Computed values

Q: What does PBEsol give for the (101̄3) face of 413 MAX phase AlN₃Ti₄?
A: The surface energy γ is 2.38 J/m2.